[RPBE-D3//r²SCAN+rVV10] Si(OEt)4 adsorbed on hydroxylated hexagonal La2O3(0001), with 10.0 OH per nm², coverage 0.83 per nm², intact (remark: not checked against measurements; one of several forms of this termination; the surface is metastable, as it has a lower form): adsorption energy (negative if bound) = -1.32 eV
[rev-vdW-DF2//r²SCAN+rVV10] MeSO3H adsorbed on amorphous Si3N4 with 4.3 NH2 and 4.3 NH per nm², coverage 0.86 per nm², intact (remark: not checked against measurements; one small patch, and a learned potential made the glass; the surface is metastable, as it has a lower form; at best metastable, as a reacted form is lower in r2SCAN+rVV10): adsorption energy (negative if bound) = -0.58 eV
[r²SCAN+rVV10] atomic Cl adsorbed on fluorinated α-Al2O3(1-102), with 8.2 terminal F and 8.2 bridging F per nm², coverage 0.82 per nm² (remark: not checked against measurements; the surface is metastable, as it has a lower form; a bond of the surface opens): adsorption energy (negative if bound) = -0.85 eV, adsorption energy (against half a free Cl2 molecule) = 0.46 eV
[HSE06-D3//r²SCAN+rVV10] HfCl4 adsorbed on amorphous HfO2 with 6.7 F per nm², coverage 0.84 per nm², intact (remark: not checked against measurements; one small patch, and a learned potential made the glass; the surface is metastable, as it has a lower form; a bond of the surface opens): adsorption energy (negative if bound) = -2.06 eV
[optB88-vdW//rev-vdW-DF2] Ru(C6H6)(chd) adsorbed on Ru(0001) precovered with 1.3 chd per nm², 1.59 nm² cell, chd: 1,3-cyclohexadiene (remark: the same calculation in rev-vdW-DF2 missed its lab check on clean surfaces; the search may have missed a lower arrangement of the layer): adsorption energy (negative if bound) = -1.24 eV, change in adsorption energy from the clean surface (positive if weaker) = 0.41 eV
[rev-vdW-DF2//r²SCAN+rVV10] PH₃/GaN(101̄0) adsorption system with a bare substrate, coverage 1.01 per nm², intact (remark: not checked against measurements): adsorption energy (negative if bound) = -0.92 eV
[HSE06-D3//r²SCAN+rVV10] H₂O₂ on H-terminated 4H-SiC(0001), all top-layer Si dangling bonds capped by H, coverage 1.02 per nm², intact (remark: not checked against measurements; at best metastable, as a reacted form is lower in r2SCAN+rVV10): adsorption energy (negative if bound) = -0.17 eV
[RPBE//rev-vdW-DF2] Rh(CH₂CHCH₂)₃ on Rh(211) (remark: the same calculation in rev-vdW-DF2 missed its lab check; some starts fell apart, so it may be short-lived): adsorption energy (negative if bound) = -1.69 eV, formation energy (against Rh(s), CH4(g) and H2(g)) = 9.81 eV
[rev-vdW-DF2] Cl₂/O-terminated TiN(111), the O filling every site of the would-be next N layer, coverage 1.08 per nm², intact (remark: not checked against measurements; an idealized termination; at best metastable, as a reacted form is lower in r2SCAN+rVV10): adsorption energy (negative if bound) = -0.20 eV
[RPA@PBEsol//r²SCAN+rVV10] CO adsorbate on the (101) surface of α-cristobalite SiO₂ with a single silanol coverage of 4.9 per nm², coverage 0.61 per nm², intact (remark: the same calculation in CCSD(T)-corrected RPA+rSE missed its lab check): adsorption energy (negative if bound) = -0.15 eV
[vdW-DF2] SiHMe3 adsorbed on bare NiAl(110), coverage 1.08 per nm², intact (remark: the same calculation in r2SCAN+rVV10 missed its lab check): adsorption energy (negative if bound) = -0.28 eV
[ωB97M-V//r²SCAN+rVV10] AlMeCl2 adsorbed on Si(100)-(2×1), with one OH and one H on each dimer, and every OH on the same side of the row, coverage 0.85 per nm², intact (remark: not checked against measurements; counts from the monomer, though the vapour can be largely dimers): adsorption energy (negative if bound) = -1.89 eV